First-principles data

[DFT (r2SCAN)] NaH3PNO3 in P6_3, Sr replacing Na (Sr(Na)), 1/6 substitution (remark: doubtful): lattice constant c = 6.280 Å
[hybrid DFT (HSE06)] Bi2Si3O9 in P6_3/m, Re replacing Si (Re(Si)), 1/6 substitution: lattice constant c = 9.800 Å, mean distance from the doped site to its 4 nearest neighbours = 1.910 Å, change in volume per atom = 0.830 %
[DFT (r2SCAN)] lanthanum niobate in I4_1/a, Hf replacing Nb (Hf(Nb)), doped with 25% hafnium (remark: doubtful: two programs disagree under PBEsol): lattice constant c = 11.54 Å, mean distance from the doped site to its 4 nearest neighbours = 1.980 Å, change in volume per atom = 0.194 %
[r²SCAN+D3(BJ)] Hf3ZrS7Te in P3m1, Se substituting for S (site 4 of 7), 1 in 28 (remark: doubtful): lattice constant c = 24.13 Å
[DFT (r2SCAN)] Cu5Hg2Ga in Fmmm: lattice constant c = 12.63 Å, density = 11.53 g/cm³, mean distance to the nearest neighbour = 2.567 Å, mean distance from Ga to its 8 nearest neighbours = 2.506 Å
[DFT (r2SCAN)] Pd9GaSn2 in P4/mmm, Zn replacing Pd (Zn(Pd)) (site 4 of 4), doped with 2.78% zinc: lattice constant c = 11.90 Å, mean distance from the doped site to its 12 nearest neighbours = 2.760 Å, change in volume per atom = 0.155 %
[DFT (r2SCAN)] Ni12Sn3Bi in P4/mmm, Zn substituting for Ni (site 3 of 5), 8.33% Zn (remark: doubtful): lattice constant c = 14.72 Å
[hybrid DFT (HSE06)] β-cristobalite silica in I-42d: lattice constant c = 7.334 Å, density = 2.147 g/cm³, mean distance to the nearest neighbour = 1.609 Å, mean distance from Si to its 4 nearest neighbours = 1.609 Å [experiment: a = 5.07, c = 7.17 Å (β-cristobalite); SiO2 (amorphous, fused quartz fiber): density = 2.2 g/cm³]
[DFT (r2SCAN)] Te in P3121, Be substituting for Te, 11.1% Be (remark: doubtful): lattice constant c = 5.869 Å